| Crystal | Symmetry | Functional | Mean hole effective mass mh* [m_0] |
|---|---|---|---|
| YAgScGaO₅ | P31m | r2SCAN, averaged at 300 K, over all directions | 3.39 |
| Mg₅O₄(OH)F | P-3m1 | r2SCAN+rVV10, averaged at 300 K | 3.73 |
| CaSnO₃ | Pnma | r2SCAN+rVV10, averaged at 300 K | 3.84 |
| YAg3Si2O7 | P63/m | r2SCAN, averaged at 300 K, over all directions | 12.35 |